First-principles data

Compound & Symmetry & Case & Method & Remark & Density of states within about 0.4 eV of the Fermi energy [states/eV per atom] \\
\hline
La4Ge3 & I-43d & neutral Ge vacancy, 28-atom cell & HSE06 & doubtful & 0.587 \\